Simulation summary

GGA-PBEsol gives TiNb3Co4 [P4/mmm, tetragonal] ((001) in-plane biaxial strain of +2%) a net spin moment of 0.61 μ_B/atom.
GGA-PBE gives ZrTa4C5 [C2/m, monoclinic] ((001) in-plane biaxial strain of +2.4%) an average volume per atom of 12.0 A^3/atom.